Computed values

r2SCAN+rVV10 run on orthorhombic As4S (space group Pmma) finished: mass per unit volume = 4.24 g/cm3, E_hull (compound itself excluded from the hull) = 61 meV/atom, cohesive energy per atom = 3.07 eV atom⁻¹; vs experiment: As4S (duranusite, Pmna): density = 4.5 g/cm³ (calculated from cell, X-ray)